When hexagonal Ba4GaGe7 in P-6m2, no. 187 is calculated with r²SCAN+D3(BJ) (remark: doubtful: it includes the strain energy of another functional's geometry), the ΔE_mix vs. P6/mmm BaGa2 and P6/mmm BaGe2 is -15.65 meV/atom.